DFT results

We ran r2SCAN on Ta5Mo in C2/m and found that its interband contribution to ε_2 at 3 eV is 18 and its interband contribution to ε_2 at 5 eV is 16.